First-principles data

When tetragonal Ba2InO3Br (P4/nmm, #129) (+2% (001) biaxial strain) is calculated with PBEsol+D3(BJ), the cell volume per atom is 19.7 Å³/atom.
When Fr2NbSeI3Cl2 (Cm) is calculated with r²SCAN+D3(BJ)-ATM (remark: doubtful), the direction-averaged optical dielectric constant is 4.007 and the long-wavelength index of refraction (isotropic average) is 2.002.